Computed values

When the recoil ejection of Br from the surface of initially bare Si(100), with buckled dimers (p(2×2)), then modified (added Br: 3.4 per nm²) (kick along the outward normal to the Br atom, which has 1 Br-Si bond to the surface and is outermost, 1.18 nm² cell at 0 K, one trajectory after a recoil of 4.746 eV) is calculated with r2SCAN molecular dynamics, the rise of the Br (at 16.28 fs) is 0.53 Å, the rise of the Br (at 35.22 fs) is 1.06 Å, the rise of the Br (at 58.12 fs) is 1.58 Å, the rise of the Br (at 85.95 fs) is 2.05 Å, the rise of the Br (at 121.72 fs) is 2.52 Å and the rise of the Br (at 169.41 fs) is 3.02 Å.